Calculated properties

r²SCAN+rVV10 gives the etch step *TiF + *O + HF(g) + H2O(g) → *TiF-F + *O-H + H2O(g), where F is shared with Ti (HF splitting its H-F bond over TiF and O, with H2O as the proton's relay) on fluorinated anatase TiO<sub>2</sub>(101) with 5.2 terminal and 5.2 bridging F per nm² (at a site with one Ti that starts bonded to O at 1.86, O at 1.93, O at 1.93, O at 1.96, O at 2.00 and F at 1.98 Å, 1.16 nm² cell) a Ti–F distance of the newly created bond at the product geometry of 2.03 angstrom and an O–H distance of the newly created bond at the product geometry of 0.98 angstrom.